- SnRu₂PbO₆ [P4/mmm, tetragonal]: DFT-LDA density of states within about 0.2 eV of the Fermi energy 0.957 states/eV per atom
- NbTe₂ [P6₃/mmc, hexagonal]: r2SCAN+rVV10 density of states within about 0.2 eV of the Fermi energy 0.889 states/eV per atom